First-principles data

Ta₃O₇F [Cmmm, No. 65] | LDA (remark: doubtful: it includes the strain energy of another functional's geometry) | ΔH_f: -3.33 eV/atom
Zn₄CuAu₂ [R3̄m, No. 166] | r²SCAN | ΔH_f: -0.17 eV/atom
Tl₂Li₃Br₅ [C2/m, No. 12] | PET-OMat-S (machine-learned potential) | ΔH_f: -1.39 eV/atom
Ni2AgCu5 [Pmm2] | GGA-PBEsol | ΔH_f: 0.07 eV/atom
ZrMo2Ga4 [I4/mmm] | PET-OMat-S (machine-learned potential) | ΔH_f: -0.27 eV/atom
Zr₇Hf₂ [P6̄2m, No. 189] | PET-OMat-S (machine-learned potential) | ΔH_f: 0.03 eV/atom
HfSbSe₄ [C2/m, No. 12] | r²SCAN-L (remark: doubtful: it includes the strain energy of another functional's geometry) | ΔH_f: -0.81 eV/atom
ReMoS₂Se₂ [Pm, No. 6] | r²SCAN+D3(BJ) | ΔH_f: -0.60 eV/atom
AgLa₃O₆ [P2/m, No. 10] | r²SCAN+D3(BJ)-ATM (remark: doubtful: it includes the strain energy of another functional's geometry) | ΔH_f: -2.90 eV/atom
ZrPtSe4 [C2/m], sheet, 1 layer | r²SCAN+rVV10+SOC (remark: doubtful: it includes the strain energy of another functional's geometry) | ΔH_f: -0.89 eV/atom
tin telluride [Pnma, No. 62] | PET-MAD-S 1.6 (machine-learned potential) (remark: doubtful: it includes the strain energy of another functional's geometry) | ΔH_f: -0.27 eV/atom; vs lab value: SnTe (Fm-3m): formation enthalpy = -15.04 kcal/mol
Pd₂YGe₂ [I4/mmm, No. 139] | HSE (remark: doubtful: it includes the strain energy of another functional's geometry) | ΔH_f: -0.96 eV/atom